Computed values

compound & space group & theory & result \\
\hline
CsTmS$_{2}$ & P6$_{3}$/mmc, No. 194 & r2SCAN+rVV10 & mean Bader charge on cesium atoms 0.78 e; mean Bader charge on thulium atoms 1.99 e; mean Bader charge on sulfur atoms -1.38 e \\
AgBi$_{3}$O$_{6}$ & P2$_{1}$/c, No. 14 & r2SCAN & n(O 2p) per atom summed over filled states 5.0; DOS-weighted average of E − E$_{VBM}$ over occupied O 2p states -2.88 eV \\